DFT results

[ωB97M-V/SMD//B3LYP-D4] aqueous cleavage of the Sb-O bond of Sb(OH)2-OSb(OH)2 (a cluster model of the native oxide of a III-V compound of Sb) by F⁻, 3 added explicit waters, c(etchant) = 1 mol/L, along the associative path (remark: this method missed its lab check; no saddle was found, so a constrained structure stands in for it): electronic energy change from the isolated reactants to the fourth TS (cleavage of the antimony–oxygen bond) = -9.7 kJ mol⁻¹
[ωB97M-V/SMD//B3LYP-D4] HF pathway for Si–O cleavage of the SiO_xN_y model cluster SiF3-OSi(NH2)3 in water, 3 added explicit waters, c(etchant) = 1 mol/L, along the associative path (remark: this method missed its lab check): electronic energy of TS4 (H transfer) relative to the separated reactants = -84.5 kJ mol⁻¹, ΔEel for separated reactants → Int4 (adduct) = -95.7 kJ mol⁻¹, Eel(TS5, Si–O cleavage) − Eel(separated reactants) = -92.2 kJ mol⁻¹, electronic energy ΔE of the product complex referenced to the free reactants = -111.3 kJ mol⁻¹
[ωB97M-V/SMD//B3LYP-D4] the aqueous cleavage of the Si-O bond of SiF3-OSi(OH)3 (a cluster model of SiO2) by water (helped by H3PO4), 3 further explicit waters, etchant at 1 mol/L, associative path (remark: this method missed its lab check): electronic energy change from the isolated reactants to the fourth TS (cleavage of the silicon–oxygen bond) = -34.9 kJ mol⁻¹, electronic energy ΔE of the product complex referenced to the free reactants = -39.5 kJ mol⁻¹
[ωB97M-V/SMD//B3LYP-D4] the aqueous cleavage of the Si-N bond of SiF3-N(SiH3)2 (a cluster model of silicon nitride) by HO2⁻ (keeping its O-O bond), 3 further explicit waters, etchant at 1 mol/L, associative path (remark: this method missed its lab check): electronic energy change from the isolated reactants to the fourth TS (cleavage of the silicon–nitrogen bond) = -129.0 kJ mol⁻¹, electronic energy ΔE of the product complex referenced to the free reactants = -149.0 kJ mol⁻¹